First-principles data

Mo4N7V2 [#193] / r²SCAN / incompressibility: 323 GPa
Hf3Li2N4 [#166] / PBEsol / incompressibility: 184 GPa
BaIPt [#62] / r²SCAN+rVV10 / incompressibility: 36 GPa
Al6Co17Fe9 [#225] / r²SCAN / incompressibility: 203 GPa
AsGa36N35 [#6] / r²SCAN / incompressibility: 189 GPa
AlLiMg4O10V4 [#12] / r²SCAN+U / incompressibility: 171 GPa
ordered Li2Hg0.25Cd0.75S2 [#35] / r²SCAN+rVV10 / incompressibility: 50 GPa
O2Sr [#15] / r²SCAN / incompressibility: 68 GPa
Al2Bi2CaMn4O16Pb [#1] / r²SCAN+U+rVV10 / incompressibility: 111 GPa
ordered CsRbBa0.5Sr0.5ThO4 [#12] / r²SCAN / incompressibility: 65 GPa
AlGaLi2S5Zn [#4] / r²SCAN+rVV10 / incompressibility: 56 GPa
As2Ba4Te [#122] / r²SCAN / incompressibility: 30 GPa
MgPd2Pb [I4/mmm] / r²SCAN / incompressibility: 106 GPa
CoFe2NiP8 [#1] / r²SCAN / incompressibility: 168 GPa
As3Fe [#15] / r²SCAN / incompressibility: 93 GPa
2H-S2W [#194] / r²SCAN+rVV10 / incompressibility: 60 GPa [observed: bulk modulus = 61 GPa]
CaHf2N4Zr [#11] / r²SCAN / incompressibility: 218 GPa
Aurivillius-phase Bi2CaO9Ta2 [#36] / r²SCAN / incompressibility: 83 GPa
VW8 [#139] / r²SCAN / incompressibility: 307 GPa
RbCaAl3Si5O16 [P-1] / r²SCAN+rVV10 / incompressibility: 67 GPa
As2In5Mg2P8Si2Tl [#113] / r²SCAN / incompressibility: 66 GPa
Al7IrW12O48 [P1] / r²SCAN / incompressibility: 50 GPa
B2 HfCo [Pm-3m] / r²SCAN / incompressibility: 151 GPa
InNaS6Se2Sn3 [#164] / r²SCAN+rVV10 / incompressibility: 31 GPa
NTa2Zn2 [#164] / r²SCAN / incompressibility: 180 GPa
BaSrMg2Ta2N6 [Pmmn] / PBEsol / incompressibility: 134 GPa
Eu2B2O5 [P21/c] / r²SCAN / incompressibility: 81 GPa
MgTc2O8 [P-3m1] / r²SCAN / incompressibility: 21 GPa
CoS2Zn [#122] / r²SCAN / incompressibility: 76 GPa
Al2Hg3Mg8S2Se12 [#115] / r²SCAN+rVV10 / incompressibility: 46 GPa
Bi3O12Sr5 [#2] / r²SCAN / incompressibility: 112 GPa
MnMo4O8Zn [#216] / r²SCAN+U / incompressibility: 163 GPa